Calculated properties

r²SCAN gives SiPN3 (space group P21) an elastic constant C11 of 257 GPa, an elastic constant C12 of 30.2 GPa, an elastic constant C13 of 77.1 GPa, an elastic constant C22 of 371 GPa, an elastic constant C23 of 52.6 GPa and an elastic constant C33 of 406 GPa.
r²SCAN predicts that ordered In0.5Ga0.5S (space group I4/mcm) (at 300 K) has a 50% thermal conductivity accumulation frequency of 77 cm^-1 and a 90% thermal conductivity accumulation frequency of 180 cm^-1.
r2SCAN+U gives NiSnO3 (space group R-3) (at 300 K) a lattice thermal conductivity along the a axis within a single 100 nm grain of 6.9 W/(m·K), a lattice contribution to the thermal conductivity along b within one grain of size 100 nm of 6.9 W/(m·K) and a κL ∥ c (within one 100 nm grain) of 6.6 W/(m·K).
In the lab, Na2Se (Fm-3m) shows a formation enthalpy of -343 kJ/mol (cubic, 298 K). r2SCAN+rVV10 gives antifluorite Na2Se (space group Fm-3m) a heat of formation of -1.3 eV per atom.
r²SCAN gives BaSrGeO4 (space group P212121) a specific heat capacity at constant volume cV (T = 298 K) of 0.392 J g⁻¹ K⁻¹.
r²SCAN gives Hf3Ni4Bi2Sb2 (space group I-42m) (remark: signs depend on the cell's orientation) a d14 of -1.1 pC/N and a d36 of 0.0 pC/N.
r2SCAN+U gives NiMnV2O7 (space group C2) (remark: without LO-TO splitting) an ω_max(Γ) of 904 cm^-1.
PBEsol predicts that Ni5Ge3 (space group C2/c) has a ρ(300 K) of 35 μΩ cm.
r²SCAN gives YMoB4 (space group Pbam) (at 300 K) a κL of 44 W/(m·K), a lattice contribution to thermal conductivity in the isotopically pure limit of 47 W/(m·K), a lattice thermal conductivity at a crystallite size of 100 nm of 14 W/(m·K), a lattice thermal diffusivity (D_lat) of 17 mm²/s, a volumetric heat capacity at constant volume of 2.55 MJ/(m³ K) and an anharmonic phonon line width in % of frequency (heat-capacity-weighted average) of 0.39.
r2SCAN+SOC gives LaPS (space group Pnma) (remark: The undoped crystal's own electrons and holes change the coefficient by 10 μV/K or more up to 10¹⁹ per cm³ at 600 K and up to 10²⁰ at 900 K, and the second set's often at heavier doping and lower temperature too. Those values, of which some even have their sign reversed, hang on the gap, and on giving electrons and holes the same relaxation time. r2SCAN usually makes a gap too narrow. HSE06 gives these bands a gap of 0.73 eV) an intrinsic c-axis thermopower at 300 K of -803 uV/K, an intrinsic c-axis thermopower at 600 K of -439 uV/K and an intrinsic c-axis thermopower at 900 K of -319 uV/K.
r²SCAN gives La4N2Se2S (space group C2/m) a frequency of the most intense Raman mode of 565 cm^-1, an area percentage of the strongest Raman peak of 24, an absolute Raman efficiency of the dominant peak of 700 ×10⁻⁹ per cm per sr, a Raman scattering efficiency integrated over the whole spectrum of 2900 ×10⁻⁹ per cm per sr and a Tr(ε∞)/3 of 6.80.
r²SCAN gives pyrite-type MgSe2 (space group Pa-3) an electronic dielectric constant of 6.44, an ionic dielectric constant ε_ion of 3.67, a real part of the refractive index of 2.54, a linear birefringence of 0.000, a reflectivity below the band gap of 0.189 and an electronic polarisability of 10.4 Å³ per formula unit.